{"formula": "Ga2NAs", "sg": "#160", "case": "(11-20)-oriented surface, 5.5 Å film", "xc": "DFT (PBE)", "electron affinity [eV]": 4.59}
{"formula": "corundum-type In2O3", "sg": "#167", "case": "(0001)-oriented surface, 7.3 Å film", "xc": "AM05", "electron affinity [eV]": 4.99, "experiment": "In2O3 (Ia-3): electron affinity 4.45 eV"}
{"formula": "Ta2Se5", "sg": "#59", "case": "atomically thin sheet, 2 layers", "xc": "PBE+D3(BJ)", "electron affinity [eV]": 5.43}
{"formula": "ZnS", "case": "(10-10) film, about 10 Å thick, with Te for the outermost S", "xc": "DFT-LDA", "electron affinity [eV]": 3.99}
{"formula": "HfO2", "sg": "#61", "case": "(0 0 1)-oriented surface, 15.3 Å film", "xc": "DFT-LDA", "electron affinity [eV]": 4.06, "experiment": "HfO2 (phase not stated): electron affinity 2.7 eV"}
{"formula": "NaHS", "sg": "#11", "case": "(0 1 0)-oriented surface, 9.0 Å film", "xc": "DFT-LDA", "electron affinity [eV]": 2.54}
{"formula": "Ga2Al3P3As2", "sg": "#160", "case": "(11-20)-oriented surface, 7.9 Å film", "xc": "PBE+D3", "electron affinity [eV]": 4.25}
{"formula": "Si3N4", "case": "(0001)-oriented slab, about 7 Å thick, with Sb for the outermost N", "xc": "DFT (PBEsol)", "electron affinity [eV]": 3.77}